First-principles data

| compound | method | remark | result |
|---|---|---|---|
| junction between HgMgS (Hg content 43.75%) and CdMgSe (Cd content 18.75%), coherently strained to (001)-oriented InP | HSE06 with spin–orbit coupling | - | CBM of Cd0.1875Mg0.8125Se relative to Hg0.4375Mg0.5625S 0.869 eV; VBM of Hg0.4375Mg0.5625S relative to Cd0.1875Mg0.8125Se 0.004 eV; calculated band gap Eg of Hg0.4375Mg0.5625S 2.139 eV; calculated band gap Eg of Cd0.1875Mg0.8125Se 3.011 eV |
| tetragonal Ta2Ni(110) on a rhombohedral GeTe(11-20) substrate | r2SCAN+rVV10 | - | shortest film–substrate distance 2.61 Å; dipole potential step across the interface -0.90 eV |
| Fd-3m Gd2Ti2O7(110) on Fd-3m Ge(110) | r2SCAN+rVV10 with HSE06 band edges | 4f levels left out | VBM of Gd2Ti2O7 relative to Ge -3.67 eV; CBM of Gd2Ti2O7 relative to Ge 0.15 eV |
| ZnS0.6875Se0.3125/AlP on Al0.8125Ga0.1875P(110) | HSE06 with spin–orbit coupling | - | VBM of ZnS0.6875Se0.3125 relative to AlP -0.359 eV; calculated band gap Eg of ZnS0.6875Se0.3125 2.926 eV; calculated band gap Eg of AlP 2.243 eV |